Calculations on near-interface N vacancy in Si3N4/GaN(1-100) (d = 1.6 Å from interface 2 into GaN, NN: 4 Ga) with HSE06 (remark: one site in one model) yield a total spin magnetization in charge state +2 of 1 Bohr magnetons, a R_min(Ga-Ga) across the vacancy (charge +2) of 3.45 Å and a largest Hirshfeld atomic magnetic moment, on Ga, in charge state +2 of 0.20 Bohr magnetons.
With r2SCAN, we obtain for C on O's site next to Lu on Hf's site in monoclinic HfO2 [P21/c] (charge +3, on the O site with 3 Hf at 2.04 to 2.14 Å, atom: O with 3 Hf at 2.13 to 2.25 Å and 1 Lu at 2.21 Å, 2.2 Å from the defect) a QTAIM atomic charge of O in the ground state of -1.36 e and a Bader charge difference Δq of O (defective minus pristine crystal) of 0.00 e.
Calculations on H3PO4-mediated Hf–O bond scission in the HfO2 model cluster HfF3-OHf(OH)3 in water (3 additional explicit water molecules, 1 M etchant, pathway in which the metal first binds the incoming group) with r2SCAN-D4/SMD//B3LYP-D4 (remark: this method missed its lab check; the change with temperature is unreliable; the metal has fewer neighbors than in many solids, so may react far more easily than its film; the metal may hold too few waters; ωB97M-V's barriers on metals are below measured ones; forms with a further bridge, which can be much lower, were left out) yield a log10 of the Eyring rate constant per bond (s⁻¹) at 80 °C and 1 M etchant of 6.2 and a log10 of the Eyring rate constant per bond (s⁻¹) at 160 °C and 1 M etchant of 7.5.
Calculations on a pair made of Sc at the Hf position and Sr at the Hf position in ordered Hf0.5Zr0.5O2 [Pc] (polar orthorhombic phase, Hf and Zr in alternate (001) planes, charge 0, spin 1/2, about C1 symmetry, nucleus: Zr with 7 O at 2.02 to 2.32 Å, 2.12 Å from the atom with the most spin) with DD-PBE0 on HSE06 geometries (remark: a lower, rearranged state exists) yield an e²qQ/h (⁹¹Zr) of -23.1 MHz and a local spin population from Voronoi analysis of -0.012 electrons.
Calculations on Be hopping between interstitial positions in Hf [P6_3/mmc] with r2SCAN (remark: this method missed its lab check) yield an energy of the highest transition state relative to the substitutional impurity of 1.72 eV.
Calculations on the band of the symmetric N-C stretch of CH3 bonded to N (3 modes per cell) at the reacting site after the step O-H* + HfCp(NMe2)3 → O-Hf(NMe2)3* + CpH on α-cristobalite SiO2(101) slab bearing 4.9 single silanols (≡Si-OH) per square nanometer of surface (cell area 1.6 nm²) with PBEsol (remark: not checked against measurements; the product may have lower forms; rough, from few k-points) yield an infrared intensity per cell, sum of the two in-plane polarizations of 430 km/mol.
With RPBE ΔSCF on r2SCAN+rVV10 geometries, we obtain for an F atom (bonded to C, and to Mo of the surface; one of 2 alike) of intact adsorbed CF2 on bare Mo(110) surface (coverage 0.89 × 10¹⁴ cm⁻²) (remark: its lab check passed, but had no case like this; at best metastable, as a reacted form is lower) a F 1s core-level binding energy relative to EF (calibrated against one experimental peak) of 686.01 eV.
Calculations on an Ag adatom on W(211) with PBEsol (remark: the same calculation in r2SCAN+rVV10 missed its lab check on barriers; the search for paths was incomplete; a saddle lies slightly off the traced path) yield a hopping diffusion barrier E_hop along the lowest-barrier direction of 0.256 eV and a ΔE_hop, second easiest direction of 0.744 eV.